{"compound": "monoclinic Rb3Mn2Pd2F12", "space_group": "Cm, no. 8", "system": "element: Pd", "method": "PBEsol+U+V", "mean linear-response U [eV]": 6.18, "average intersite interaction V with the ligands from linear-response theory [eV]": 1.42, "d-projected weight at the valence-band maximum (VBM) within PBEsol+U+V [%]": 40}
{"compound": "cubic SrZrF6", "space_group": "Fm-3m, no. 225", "method": "r2SCAN", "theoretical density [g cm⁻³]": 2.79, "signed distance to the hull of all other phases (positive above) [meV per atom]": 58, "cohesive energy of the solid [eV per atom]": 5.70}
{"compound": "Ca7Zn2N10", "space_group": "I4/mmm", "method": "r2SCAN", "site magnetic moment (max.) [μB]": 0.30, "magnetization [T]": 0.08, "magnitude of the spin polarisation P at the Fermi energy [%]": 11}
{"compound": "hexagonal Hf2Al3C3N", "space_group": "P6_3/mmc, no. 194", "method": "PBE", "volume [A^3/atom]": 11.6}